Calculated properties

We ran HSE06 on the point defect Sc_Hf in ferroelectric orthorhombic HfO2 (remark: the host may rearrange around Sc_Hf(+1)) and found that its defect magnetic moment μ in the q = +1 state is 2 μ_B.
We ran HSE06 on a Vac_Si-H_i pair in 4H-SiC (P63mc) (remark: v_Si–H_i can rearrange into a lower defect) and found that its defect magnetic moment μ in the q = 0 state is 1 μ_B, its defect magnetic moment μ in the q = -2 state is 1 μ_B and its defect magnetic moment μ in the q = -3 state is 0 μ_B.
We ran HSE06 on a C_Ga-Ge_Ga pair in GaN and found that its defect magnetic moment μ in the q = +2 state is 0 μ_B and its defect magnetic moment μ in the q = +1 state is 1 μ_B.